First-principles data

We ran RPA@r2SCAN on LaN (lanthanum nitride) (P6₃/mmc) and found that its ΔEf is -1.29 eV per atom. In the lab, LaN (Fm-3m) shows a formation enthalpy of -71.5 kcal/mol (298 K).
We ran r2SCAN+rVV10 on NiSi2 (I4/mcm) (on the lattice of NiAl2) and found that its electronic density of states near the Fermi level (within about 0.2 eV) is 0.372 states/eV per atom.
We ran DFT (LDA) on ZrTa₂C (zirconium tantalum carbide) (Cmmm) and found that its lowest zone-center optical phonon frequency (negative if imaginary) is 110.9 cm-1.
When CuHfN₂ (copper hafnium nitride) (I4₁/amd) is calculated with DFT-HSE06, the mean atomic volume is 11.4 Å³ per atom.
We ran DFT-HSE06 on MnAl (Cmcm) and found that its electronic density of states near the Fermi level (within about 0.2 eV) is 0.418 states/eV per atom, its spin polarization P close to the Fermi level is -51.24 % and its largest local spin magnetic moment μ_spin is 3.924 μ_B. As measured, MnAl (τ, P4/mmm) has an ordered moment of 1.94 μB (for Mn).
When the Ag-La-Y compound AgLa₂Y (P4mm) is calculated with MACE-MPA-0 (machine-learned potential), the ΔEf is -0.14 eV per atom.
We ran RPA@r2SCAN on CaPbF₄ (calcium lead fluoride) (P4/mmm) and found that its mixing enthalpy with respect to Fm3̄m CaF₂ and Fm3̄m PbF₂ is 27.52 meV atom⁻¹.
We ran DFT-r2SCAN on Cs3RbAu2P2 (Pm) and found that its electron effective mass m* is 0.42 m₀.
When Ca3Sc4O9 (R3) is calculated with DFT-PBEsol, the arithmetic mean of the Voigt and Reuss shear moduli is 60.98 GPa, the polycrystalline Young's modulus (Hill) is 160.1 GPa, the C11 is 251.8 GPa, the C12 is 111.7 GPa and the C13 is 67.52 GPa.
We ran vdW-DF3-opt1 on NaCdP (sodium cadmium phosphide) (P6₃/mmc) and found that its mean atomic volume is 22.1 Å³ per atom.
We ran LC-ωPBE on NaPbIrH₆ (sodium lead iridium hydride) (F4̄3m) and found that its lowest zone-center optical phonon frequency (negative if imaginary) is 64.51 cm-1.
When Sn3S2Se4 (P3m1) is calculated with HSE06+D3(BJ), the lowest zone-center optical phonon frequency (negative if imaginary) is 24.81 cm-1.
We ran DFT (LDA) on the Ru-Pt compound RuPt (P4/nmm) and found that its ΔEf is -0.04 eV per atom.
When WPt3In2 (P4/mmm) (on the lattice of WNi3In2) is calculated with PET-OMat-S (machine-learned potential), the lowest zone-center optical phonon frequency (negative if imaginary) is 78.65 cm-1.
We ran r2SCAN+D3(BJ) on SrMgAsI (R3̄m) and found that its mean atomic volume is 31.7 Å³ per atom.
When YRhTe (yttrium rhodium telluride) (F4̄3m) is calculated with DFT-PBEsol, the mean atomic volume is 22.3 Å³ per atom.